polar o-phase (Pca21) ZrO2 (101) film with 5 layers of metal ions and vacuum on both sides, polar axis: c, adsorbates: none, face labels: as-cut polarization / HSE06 on r2SCAN+rVV10 geometries (remark: not checked against measurements; the film left that phase as it relaxed, and what it became depends on the search; the k-mesh can miss a band edge) / ionisation energy (polarization's positive face) 7.34 eV / ionisation energy (polarization's negative face) 7.34 eV / electron affinity (polarization's positive face) 2.13 eV / electron affinity (polarization's negative face) 2.13 eV / calculated band gap (counting any surface states) 5.21 eV
free-standing (111) slab of monoclinic (P21/c) HfO2 with 5 cation layers, 1 O per face in a 49 Å² surface unit cell, each replaced with 2 Cl / r2SCAN+rVV10 (remark: the same calculation in HSE06 missed its lab check; the k-mesh can miss a band edge) / ionisation energy (from the bulk band edge, mean of both faces) 8.36 eV
free-standing (-111) slab of monoclinic (P21/c) Hf0.5Zr0.5O2 with 3 cation layers, Hf and Zr occupying alternate planes, relaxed in-plane cell vectors, as-cleaved areas used, adsorbate-free / one-shot HSE06 on r2SCAN+rVV10 orbitals and geometries (remark: this method missed its lab check; the k-mesh can miss a band edge) / ionisation energy (from the bulk band edge, mean of both faces) 7.94 eV